Simulation summary

r²SCAN+rVV10 gives one O2 molecule on free-standing monolayer 1H-MoS2 with one Mo vacancy (physically adsorbed) (remark: the molecule can also react with the sheet) a distance of its centre of mass from the sheet's mid-plane of 4.62 Å, a lateral distance of its centre of mass from the defect's centre of 0.62 Å, an acute angle between the molecule's axis and the sheet's normal of 90 degrees, a Bader charge of the molecule of -0.01 e, a shortest distance from the molecule's O to the sheet's S of 3.47 Å and a O-O bond length in the molecule of 1.223 Å.